First-principles data

r²SCANh gives Ag₇HgZrTa₇O₂₄ in R3 a calculated band gap E_g of 3.01 eV.
r2SCAN meta-GGA predicts that ZnSc₂S₄ thiospinel has a bulk modulus of 82 GPa.
r2SCAN meta-GGA gives Ba₂WO₄ in I4/mmm a magnetic moment of 0.00 μB per atom.
r²SCAN+rVV10 predicts that Mo₈BS₁₆Cl₃ in R32 has a formation energy per atom of -1.01 eV atom⁻¹.
r2SCAN meta-GGA gives RaGeO₃ in P2₁2₁2₁ a bulk modulus of 53 GPa.
r2SCAN meta-GGA gives Ti₂WAl in P4/mmm a shear modulus of 80 GPa and an elastic modulus of 204 GPa.
r²SCAN+rVV10 predicts that the (01-1) surface of SmHgW2O8 in P-1 has a specific surface energy of 0.56 J/m^2.
HSE06 hybrid DFT predicts that Cu3AgSnP10 in R3m has a calculated direct gap E_g^dir of 1.66 eV, a density ρ of 4.15 g/cm^3 and an energy relative to the most stable decomposition products of 32 meV per atom.
HSE06 with spin-orbit coupling where it matters, over all directions predicts that GaAlSi₂As₂ in P6₃mc has an electron effective mass m* of 0.36 m_e.
HSE06 hybrid DFT gives CaV₂O₅ in Pmmn (remark: without scattering by spins) a κ_L along a at 300 K (HSE06, BTE) of 7.00 W/m·K, a κ_L along b at 300 K (BTE, HSE06) of 5.86 W/m·K, a BTE-predicted c-direction phonon thermal conductivity κ_ph at 300 K in HSE06 of 3.61 W/m·K, an isotopically pure mean κ_L at 300 K (HSE06, BTE) of 5.52 W/m·K and a HSE06 BTE lattice thermal conductivity κ_L in the best-conducting direction at 300 K of 7.00 W/m·K.
r2SCAN meta-GGA gives the (01-12) facet of Ag₂TaNbO₆ in R3 a specific surface energy of 0.98 J/m^2.
r2SCAN meta-GGA predicts that LiCa₂Pd₆ in Fm-3m has a formation energy per atom of -0.46 eV atom⁻¹.